DFT results

formula & space group & case & theory & volume [Å³ per atom] \\
\hline
TlAlH$_4$ & I4/mcm & +3% (001) biaxial strain & PW91 & 12 \\